A neutral Sb-on-Te antisite (3-fold site) in a sheet of Bi2Sb2Se3Te3 (20-atom cell) was studied in HSE06 (remark: doubtful), where its electron affinity equals 5.07 eV.
Within PBEsol, an ordered Cs0.5K0.5NaTe(10-10) slab (P-3m1) (18.5 Å film) is found to have an electron affinity of 2.75 eV.
Within vdW-DF-C09, the (100) surface of SrZnAsF (P4/nmm) (6.1 Å film) is found to have an electron affinity of 2.65 eV.
a Bi2CsF7(100) slab (Cmmm) (14.5 Å film) was studied in HISS, where its electron affinity equals 2.41 eV.